Simulation summary

[DFT-PBEsol] wurtzite AlN, As_Al defect, neutral: shortest As–N distance around As (×3) = 1.95 Å, As–N bond-stretching stiffness for each of the 3 N atoms closest to As = 8.3 eV/Å², interatomic distance r(As–N) to the 4th closest N atom = 2.63 Å, As–N stretching force constant for the 4th nearest N atom = 0.4 eV/Å²
[DFT-PBEsol] zinc-blende BN, As_i defect, charge +3: shortest As–N distance around As (×3) = 1.78 Å, As–N bond-stretching stiffness for each of the 3 N atoms closest to As = 22.6 eV/Å², interatomic distance r(As–N) to the 4th closest N atom = 1.87 Å, As–N stretching force constant for the 4th nearest N atom = 11.8 eV/Å², nearest-neighbor As–B distance = 2.00 Å, k_stretch(As–B) for the nearest B = 11.6 eV/Å²